SevenNet-0 (machine-learned potential) run on InCu₂O₄ (space group #88) finished: wavenumber of the lowest-lying optical phonon at the Brillouin zone centre (negative if imaginary) = 106.4 cm-1
SOGGA run on NbTe₂H (space group #160) (remark: doubtful: it includes the strain energy of another functional's geometry) finished: formation energy = -0.5 eV/atom